Simulation summary

| Crystal | Symmetry | System | Method | Result | measured |
|---|---|---|---|---|---|
| Se5 V2 | I4/mmm | - | PBEsol | lattice parameter a 6.387 angstrom; lattice parameter c 11.48 angstrom; D$_{calc}$ 3.523 g cm⁻³; average nearest-neighbor distance 2.303 angstrom; shortest bond length from Se to its first coordination sphere 2.252 angstrom; maximum first-shell Se–neighbour separation r$_{max}$ 2.341 angstrom | - |
| fluorite-type AuGa$_{2}$ | - | - | PBE | lattice parameter a 6.208 angstrom; D$_{calc}$ 9.338 g cm⁻³; average nearest-neighbor distance 2.688 angstrom | a = 6.075 Å (fluorite type) |
| Mo1 Re1 S3 Se1 | - | sheet | PBEsol | lattice parameter a 3.110 angstrom; cell parameter along the b axis 5.530 angstrom; average nearest-neighbor distance 2.399 angstrom; thickness t measured between outermost atomic centres 3.308 angstrom; shortest bond length from Se to its first coordination sphere 2.531 angstrom; maximum first-shell Se–neighbour separation r$_{max}$ 2.568 angstrom | - |
| Ni1 O4 Pt1 | C2/m | -1% isotropic strain within the (100) plane | PBE+D3(BJ) | lattice parameter a 8.958 angstrom; cell parameter along the b axis 2.966 angstrom; lattice parameter c 5.114 angstrom; D$_{calc}$ 7.934 g cm⁻³; average nearest-neighbor distance 1.918 angstrom; shortest bond length from O to its first coordination sphere 1.885 angstrom | - |